First-principles data

| Compound | Symmetry | System | Theory | Result |
|---|---|---|---|---|
| (100)-oriented Ge1 Pt2 Si1 surface | Pmn21, no. 31 | 5.4 Å film | GGA-PBEsol | specific surface energy 1.5 J/m2 |
| Ge1 Si1 | P-3m1, no. 164 | neutral Ge monovacancy (VGe) (next to 4 Ge), under -1.2% of biaxial strain in the (0001) plane, 32-atom cell | GGA-PBEsol | mean outward NN displacement Δr around the defect -0.330 Å; maximum atomic displacement in the host lattice 0.434 Å |